Compound & Space group & Method & Formation energy [eV atom⁻¹] \\
\hline
orthorhombic Sr$_2$P & Pnnm, orthorhombic & PET-OMat-S (machine-learned potential) & -0.85 \\